formula  symmetry  case  method  ¹³C isotropic hyperfine parameter a_iso [MHz]  b(¹³C) (where A∥ = a + 2b) [MHz]  net spin within the atom's Voronoi cell [electrons]  s-projected spin magnetization within the atom's PAW sphere [electrons]  integrated p spin density inside the atomic PAW sphere [electrons]
4H-silicon carbide  P6₃mc, no. 186  boron interstitial, 4H polytype, charge +2, spin 1/2, about C3v symmetry, nucleus: C with 4 Si at 1.88 to 1.90 Å, 4.22 Å from the atom with the most spin, mean of 3 alike  hybrid DFT (HSE06)  24.7  2.45  0.025  0.004  0.013